MoO3, 2D slab; DFT-PBEsol (remark: doubtful); mean electron mass: 0.67 m_e
ZrNBr in Pmmn, on the lattice of ZrNI; LDA (VWN); mean electron mass: 0.42 m_e
ordered Sc0.5Al0.5N in No. 123, (110) in-plane biaxial strain of +1.6%, no out-of-plane cell relaxation; DFT-PBEsol; mean electron mass: 0.21 m_e
Sn3Se4S2, 2D slab, uniaxial ΔL/L_0 = +1% along the in-plane direction orthogonal to a shortest lattice vector; GLLB-SC; mean electron mass: 0.36 m_e
BiLi2AsF12 in No. 2, +1.6% (001) biaxial strain; DFT-PBE (remark: doubtful); mean electron mass: 2.01 m_e
K2LiLuCl6 in R-3m; WC; mean electron mass: 0.82 m_e
In3GaP4 in R3m, -2.4% biaxial strain in the (0001) plane; PBEsol+D3(BJ); mean electron mass: 0.09 m_e
Zn6K2O7 in No. 136, -2.4% (001) biaxial strain; DFT (r2SCAN); mean electron mass: 0.28 m_e